First-principles data

According to PET-OMAD-S (machine-learned potential), a Ge-on-Al substitution (next to 2 Ir and 6 Rh) in IrRh5Al6 (space group C2/m, #12) (1 in every 18 substituted) has a substitution energy of 1.55 eV.
According to HISS, a neutral H vacancy defect in a sheet of VSe2H (48-atom simulation cell) has a calculated widest gap near the Fermi level of 1.966 eV, a calculated gap between filled and empty levels of 1.966 eV, a net spin moment of the cell of 1 μB and a largest spin moment on one atom of 0.962 μB.
At the LDA level, Pt3Se4 (space group I41/amd) shows a density of states within about 0.4 eV of the Fermi level of 0.358 states/eV per atom.
According to HSE06, a neutral Al-on-Rh antisite in Hf3Rh2PdAl3 (space group P31m) (27-atom cell, from the pure elements) (remark: doubtful: it includes the strain energy of another functional's geometry) has a formation energy of 1.74 eV.
At the HSE06 level, La3SeO3 (space group R-3, #148) shows a calculated widest gap near the Fermi level of 2.706 eV and a calculated gap between filled and empty levels of 0.696 eV.
According to HSE06+D3(BJ), a sheet of VPt3S2Se6 (space group Pm) (2 layers) has a largest spin moment on one atom of 1.347 μB.
According to LDA+SOC, a (100) film of Mn3Ga2Al2 (about 8 Å thick (on the ordered crystal's own axes), with Sn for the outermost Al) has a net magnetic moment of 1.04 μB per atom.
At the r2SCAN+rVV10 level, a Mn-on-Ta substitution in TiTaRuCo (space group Pmmm, #47) (1 in every 8 substituted) shows a substitution energy of -0.23 eV.
According to HSE06, a neutral Cr vacancy (site 2 of 2) in ZnCr2SnO6 (space group R3) (40-atom cell) has a mean outward shift of the defect site's first shell of neighbours of 0.213 Å and a largest shift of a host atom of 0.247 Å.
At the HSE06 level, the (10-10) LaScNi2Sn2 surface (space group P-3m1, #164) (thickness t = 15.3 Å) shows a work function of 4.62 eV.
At the HSE06 level, the (11-20) Mg4IrRhGe2 surface (space group P-6m2, #187) (thickness t = 10.7 Å) (remark: doubtful: it includes the strain energy of another functional's geometry) shows a surface energy of 1.32 J/m².
According to mBEEF, the (100) YMnFeSi2 surface (space group I-4m2, #119) (thickness t = 5.8 Å) (remark: doubtful) has a work function of 4.11 eV.
At the rev-vdW-DF2 level, W5Mo (space group P4/mmm, #123) shows a density of states within about 0.4 eV of the Fermi level of 0.498 states/eV per atom.
At the r²SCAN level, an In-on-Mn substitution in L12 MnNi3 (space group Pm-3m, #221) (1 in every 8 substituted) shows a substitution energy of 0.86 eV.
According to r²SCAN, SrWO4 (space group I41/amd) has a volume of 17.0 Å³ per atom.
At the GGA-PBEsol level, In substituting for Ge (site 1 of 3) in SnGe7 (space group R3) (1 in 28) shows a substitution energy of 0.26 eV.
At the r2SCAN+SOC level, the (001) Au2Ag3 surface (space group C2/m, #12) (thickness t = 4.5 Å) (remark: doubtful: it includes the strain energy of another functional's geometry) shows a surface energy of 1.12 J/m².
At the GGA-PBEsol level, a S-on-P substitution (site 1 of 2) in hexagonal zirconium monophosphide (space group P63/mmc, #194) (1 in every 16 substituted) shows a density of states within about 0.4 eV of the Fermi level of 0.308 states/eV per atom.
According to vdW-DF-cx, the (001) K2CdSnS4 surface (space group I-42m, #121) (thickness t = 16.8 Å) has an electron affinity of 5.48 eV.
According to GGA-PBEsol, TaNi2Al2Ge (space group I4/mmm, #139) (remark: doubtful: the cell and its end members may not have kept one structure) has an energy of mixing from TaNi2Al3 and TaNi2Ge3 in the P4/mmm structure of -42.83 meV/atom.
According to v2-sregTM, La3Pt2CuIn3 (space group P-62m, #189) has a density of states within about 0.4 eV of the Fermi level of 0.589 states/eV per atom.
According to EAM (force field), PdNi4 (space group I4/m) (remark: without LO-TO splitting) has a highest zone-center phonon frequency of 265 cm⁻¹.
At the GGA-PBEsol level, Nb2VCr (space group C2, #5) shows a transverse speed of sound in a polycrystal of 2.118 km/s and an elastic Debye temperature of 291.0 K.
At the r²SCAN level, the (101) surface of Hf4TiZn5 (space group P4/mmm) (9.5 Å film) shows a mean distance to the nearest neighbour of 2.766 Å, a distance between the film's outermost nuclei of 8.923 Å and a shortest distance between two atoms of 2.675 Å.
According to GGA-PBEsol, the (010) VHf3NbC5 surface (space group Imm2, #44) (thickness t = 4.5 Å) has a work function of 3.29 eV.
At the r²SCAN level, a Hf-on-Sc substitution in ScFe4Ga (space group F-43m, #216) (1 in every 4 substituted) shows a substitution energy of -0.14 eV.
According to HSE06, Sr2TaNbN2O4 (space group I4) has a density of 6.782 g/cm³, a mean distance to the nearest neighbour of 2.049 Å, a lattice constant a of 5.571 Å, a lattice constant c of 8.537 Å, a mean distance from Nb to its 5 nearest neighbours of 1.982 Å and a mean distance from Ta to its 5 nearest neighbours of 1.980 Å.
According to GGA-PBEsol, GdCu2In (space group Fm-3m) has a density of states within about 0.2 eV of the Fermi level of 0.376 states/eV per atom, a mean Fermi velocity of 6.424 10⁵ m/s, a spin polarisation near the Fermi level of -17.01 % and a largest spin moment on one atom of 6.987 μB.
At the LDA level, a neutral Li vacancy defect in Na2LiTaS4 (space group P-42m, #111) (32 atoms per supercell, pure elements as reference) (remark: doubtful: it includes the strain energy of another functional's geometry) shows a formation energy of 3.95 eV.
According to HSE12, a Ge-on-C substitution in Ni6In2C (space group P4/mmm, #123) (1 in every 4 substituted) has a density of states within about 0.4 eV of the Fermi level of 0.386 states/eV per atom.
According to HSE06, an Ag-on-Mg substitution in Ca4MgIn3 (space group R-3m, #166) (1 in every 4 substituted) has a substitution energy of -0.18 eV.
At the HSE06 level, VMoPt4Si6 (space group Pm, #6) shows a density of states within about 0.4 eV of the Fermi level of 0.163 states/eV per atom.